Computed values

With r2SCAN, we obtain for the (110) surface plane of monoclinic Gd2MoO6 (O termination above O, O, Mo, 2 O, Gd and O) a surface formation energy of 0.89 J/m².